DFT results

With r2SCAN with HSE06 band edges, we obtain for niobium on a boron phosphide (110) substrate (remark: this method failed a lab check: a barrier's change between two contacts on one III–V crystal; this method failed a lab check: a barrier's change between two nitrides or other such compounds on Si or Ge) a barrier height ΦBn of 1.00 eV and a barrier height ΦBp of 0.945 eV.

With r2SCAN+rVV10 with HSE06 band edges, we obtain for monolayer GaTe on AuIn2(111) (remark: this method failed a lab check: a barrier's change between two contacts, against spectra) a barrier height ΦBn of 0.567 eV and a barrier height ΦBp of 1.56 eV.